Simulation summary

Compound	System	Functional	Remark	Result
Bi_Si substitutional impurity at the MoSi₂(110)∥Si(001) interface	1.12 x 10^14 cm^-2	r2SCAN	a nearly equal site gives another shift; the reference site may not be converged; an idealized interface; this method failed its lab check	solute segregation energy ΔE_seg referenced to a bulk-like site in Si -1.00 eV; bulk-to-interface segregation energy ΔE_seg (MoSi₂ bulk reference) -3.33 eV; partition energy ΔE_part (MoSi₂ − Si) 2.33 eV
interfacial In_Ge or In_Si defect in the Si₀.₅Ge₀.₅/Si(110) heterostructure	1.19 x 10^14 cm^-2	HSE06	the alloy is an ordered stand-in	solute segregation energy ΔE_seg referenced to a bulk-like site in Si -0.28 eV; bulk-to-interface segregation energy ΔE_seg (Si₀.₅Ge₀.₅ bulk reference) 0.02 eV; partition energy ΔE_part (Si₀.₅Ge₀.₅ − Si) -0.30 eV
C in place of Ge or Si at the interface of PtSi(110) on Si0.5Ge0.5(111)	1.25×10¹⁴ per cm²	r2SCAN	another sort of site lies lower; an idealized interface; this method failed its lab check	bulk-to-interface segregation energy ΔE_seg (Si₀.₅Ge₀.₅ bulk reference) -1.43 eV; bulk-to-interface segregation energy ΔE_seg (PtSi bulk reference) -3.83 eV; partition energy in PtSi relative to Si₀.₅Ge₀.₅ 2.40 eV
Al in place of Si at the interface of CoSi2(111) on Si(111), type B	1.95×10¹⁴ per cm²	r2SCAN	the contact is strongly strained; an idealized interface; this method failed its lab check	solute segregation energy ΔE_seg referenced to a bulk-like site in Si -1.44 eV; bulk-to-interface segregation energy ΔE_seg (CoSi₂ bulk reference) -0.45 eV; partition energy ΔE_part (CoSi₂ − Si) -0.99 eV
Te_Si substitutional impurity at the NiSi(010)∥Si(001) interface	1.69 x 10^14 cm^-2	r2SCAN	a nearly equal site gives another shift; a lone dopant may differ; an idealized interface; this method failed its lab check	solute segregation energy ΔE_seg referenced to a bulk-like site in Si -1.24 eV; bulk-to-interface segregation energy ΔE_seg (NiSi bulk reference) -1.51 eV; partition energy ΔE_part (NiSi − Si) 0.27 eV; ΔφBn, doped minus clean interface -0.27 eV
Ga_Si substitutional impurity at the ZrSi(001)∥Si(111) interface	1.95 x 10^14 cm^-2	r2SCAN	the contact is strongly strained; an idealized interface; this method failed its lab check	solute segregation energy ΔE_seg referenced to a bulk-like site in Si -0.89 eV; bulk-to-interface segregation energy ΔE_seg (ZrSi bulk reference) -0.64 eV; partition energy ΔE_part (ZrSi − Si) -0.25 eV
Sb in place of Si at the interface of SiO2 on Si(111), graded model	1.95×10¹⁴ per cm²	r2SCAN	a nearly equal site gives another shift; an idealized interface; this method failed its lab check	solute segregation energy ΔE_seg referenced to a bulk-like site in Si 0.09 eV
Al-for-Si substitution at the TiSi₂(111)/Si(001) interface, TiSi₂ in the C54 phase	0.56 x 10^14 cm^-2	r2SCAN	the reference site may not be converged; an idealized interface; this method failed its lab check	solute segregation energy ΔE_seg referenced to a bulk-like site in Si -1.27 eV; segregation energy referenced to the C54-TiSi₂ interior (negative favours the interface) -0.69 eV
interfacial Be_Ge or Be_Si defect in the Si₀.₇₅Ge₀.₂₅/Si(001) heterostructure	1.69 x 10^14 cm^-2	HSE06	the alloy is an ordered stand-in	solute segregation energy ΔE_seg referenced to a bulk-like site in Si -0.31 eV; bulk-to-interface segregation energy ΔE_seg (Si₀.₇₅Ge₀.₂₅ bulk reference) 0.05 eV; partition energy ΔE_part (Si₀.₇₅Ge₀.₂₅ − Si) -0.36 eV
Mn in place of Ga or In at the interface of In0.5Ga0.5P on GaAs(001)	1.56×10¹⁴ per cm²	HSE06	-	bulk-to-interface segregation energy ΔE_seg (GaAs bulk reference) -0.20 eV; bulk-to-interface segregation energy ΔE_seg (In₀.₅Ga₀.₅P bulk reference) -0.11 eV; partition energy in In₀.₅Ga₀.₅P relative to GaAs -0.10 eV
Ge_Si at the graded SiO₂/Si(110) interface	1.59 x 10^14 cm^-2	r2SCAN	an idealized interface; this method failed its lab check	solute segregation energy ΔE_seg referenced to a bulk-like site in Si -0.11 eV; dopant-induced potential step at the SiO₂/Si interface (positive when SiO₂ bands rise relative to Si) -0.03 eV
In substituting for Ge at the Al(001)/Ge(001) interface	1.55 x 10^14 cm^-2	r2SCAN	the reference site may not be converged; an idealized interface; this method failed its lab check	solute segregation energy ΔE_seg referenced to a bulk-like site in Ge -0.81 eV
C in place of Ge at the interface of GaAs on Ge(001)	1.55×10¹⁴ per cm²	HSE06	-	solute segregation energy ΔE_seg referenced to a bulk-like site in Ge -0.34 eV; change in the band offsets of GaAs relative to Ge 0.07 eV
N replacing As or P at the interface of In₀.₅Ga₀.₅As grown on InP(001)	1.43 x 10^14 cm^-2	r2SCAN	-	bulk-to-interface segregation energy ΔE_seg (InP bulk reference) -0.01 eV; bulk-to-interface segregation energy ΔE_seg (In₀.₅Ga₀.₅As bulk reference) -0.11 eV; partition energy in In₀.₅Ga₀.₅As relative to InP 0.11 eV; shift of the VBO and CBO (In₀.₅Ga₀.₅As − InP) -0.01 eV
antimony occupying germanium or silicon sites at the interface of silicon grown on (001)-oriented Si₀.₇₅Ge₀.₂₅	1.66 x 10^14 cm^-2	r2SCAN	the alloy is an ordered stand-in	bulk-to-interface segregation energy ΔE_seg (Si₀.₇₅Ge₀.₂₅ bulk reference) 0.00 eV; solute segregation energy ΔE_seg referenced to a bulk-like site in Si -0.01 eV; energy to move the impurity from the Si₀.₇₅Ge₀.₂₅ interior to the silicon interior 0.01 eV
tungsten replacing titanium at the interface of TiC(111) with 4H-SiC(0001)	0.76 x 10^14 cm^-2	r2SCAN	an idealized interface; this method failed its lab check on Si and Ge	bulk-to-interface segregation energy ΔE_seg (TiC bulk reference) -0.11 eV; ΔφBn, doped minus clean interface 0.00 eV
Be_Ge or Be_Si at the Ge/Si(001) interface	0.84 x 10^14 cm^-2	r2SCAN	-	solute segregation energy ΔE_seg referenced to a bulk-like site in Si -1.15 eV; solute segregation energy ΔE_seg referenced to a bulk-like site in Ge 0.23 eV
Cu_i at the Si₀.₅Ge₀.₅/Si(111) heterointerface	1.95 x 10^14 cm^-2	r2SCAN	another sort of site lies lower; the alloy is an ordered stand-in	solute segregation energy ΔE_seg referenced to a bulk-like site in Si 0.00 eV; bulk-to-interface segregation energy ΔE_seg (Si₀.₅Ge₀.₅ bulk reference) -0.25 eV; partition energy ΔE_part (Si₀.₅Ge₀.₅ − Si) 0.25 eV
As_Si substitutional impurity at the Ti₅Si₃(0001)∥Si(111) interface	1.95 x 10^14 cm^-2	HSE06	another sort of site lies lower; the contact is strongly strained; the reference site may not be converged; an idealized interface; the same calculation in r2SCAN failed its lab check	solute segregation energy ΔE_seg referenced to a bulk-like site in Si -1.28 eV; bulk-to-interface segregation energy ΔE_seg (Ti₅Si₃ bulk reference) -0.18 eV; partition energy ΔE_part (Ti₅Si₃ − Si) -1.10 eV
Ga replacing Al or In at the interface of In₀.₅Al₀.₅As grown on InP(001)	1.43 x 10^14 cm^-2	HSE06	-	bulk-to-interface segregation energy ΔE_seg (InP bulk reference) -0.03 eV; bulk-to-interface segregation energy ΔE_seg (In₀.₅Al₀.₅As bulk reference) -0.05 eV; partition energy in In₀.₅Al₀.₅As relative to InP 0.03 eV; shift of the VBO and CBO (In₀.₅Al₀.₅As − InP) 0.00 eV
Pt in place of Co at the interface of CoSi2(001) on Si(001), with half a plane of Co	1.69×10¹⁴ per cm²	HSE06	the contact is strongly strained; an idealized interface; the same calculation in r2SCAN failed its lab check	bulk-to-interface segregation energy ΔE_seg (CoSi₂ bulk reference) -0.15 eV
S substituting for Si at the CoSi₂(001)/Si(001) interface with a half monolayer of Co	0.84 x 10^14 cm^-2	r2SCAN	another sort of site lies lower; the contact is strongly strained; an idealized interface; this method failed its lab check	solute segregation energy ΔE_seg referenced to a bulk-like site in Si -1.52 eV; bulk-to-interface segregation energy ΔE_seg (CoSi₂ bulk reference) -0.89 eV
Ga replacing Si at the interface between Si(001) and SiO₂, dimer interface model	1.69 x 10^14 cm^-2	HSE06	a nearly equal site gives another shift; an idealized interface; this method failed its lab check	solute segregation energy ΔE_seg referenced to a bulk-like site in Si -0.09 eV
Mg replacing Al or Ga at the interface of Al₀.₅Ga₀.₅As grown on GaAs(001)	1.56 x 10^14 cm^-2	r2SCAN	-	bulk-to-interface segregation energy ΔE_seg (GaAs bulk reference) 0.01 eV; bulk-to-interface segregation energy ΔE_seg (Al₀.₅Ga₀.₅As bulk reference) -0.03 eV; partition energy in Al₀.₅Ga₀.₅As relative to GaAs 0.04 eV